Calculated properties

With r²SCAN+rVV10, we obtain for polar orthorhombic (Pca2_1) Hf₀.₅Zr₀.₅O₂, La on 6.25% of cation sites, compensating O vacancies on 1.56% of O sites, uncompensated O vacancies on 1.56% of O sites (zero pressure, one Hf₁₅Zr₁₅La₂O₆₂ SQS) an average bond distance of La to its bonded neighbors of 2.417 Å.